| formula | space group | case | method | result | lab value |
|---|---|---|---|---|---|
| tetragonal Na2PdI4 | No. 123 | - | r2SCAN+rVV10 | ρ_calc 4.42 g/cm^3; E_hull (compound itself excluded from the hull) 103 meV per atom; cohesive energy per atom 2.64 eV per atom | - |
| tetragonal Ta4FeP | No. 97 | - | DFT (r2SCAN) | max. atomic moment 1.65 Bohr magnetons; magnetisation μ0M 0.00 T; modulus of the electron spin polarization P(EF) 0.0 %; energy of the lowest non-ferromagnetic order relative to the ferromagnetic state -62 meV per magnetic atom | - |
| RbBa2F5 | C2/c | - | DFT (r2SCAN) | mean atomic volume 22.8 A^3/atom | - |
| cubic WXe2Cl6 | No. 225 | - | hybrid DFT (HSE06) | calculated minimum direct energy gap 2.78 eV | - |
| rhombohedral Ag2BiSbS4 | No. 166 | - | hybrid DFT (HSE06) | calculated energy band gap 0.74 eV | - |
| orthorhombic SrVMnB6 | No. 44 | no spin | DFT (r2SCAN) | modulus of elasticity in shear 165 GPa; E 391 GPa | - |
| trigonal Tl2O | No. 164 | - | r2SCAN+rVV10 | ρ_calc 10.32 g/cm^3; E_hull (compound itself excluded from the hull) -82 meV per atom; cohesive energy per atom 3.20 eV per atom | Tl2O (R-3m): cohesive energy 2.69 eV per atom (heats of formation); Tl2O (rhombohedral, R-3m): density 10.36 g/cm³ |
| orthorhombic Lu7Ru2Te2 | No. 44 | - | DFT (r2SCAN) | max. atomic moment 0.18 Bohr magnetons; magnetisation μ0M 0.04 T; modulus of the electron spin polarization P(EF) 16 %; energy of the lowest non-ferromagnetic order relative to the ferromagnetic state 0.0 meV per magnetic atom | - |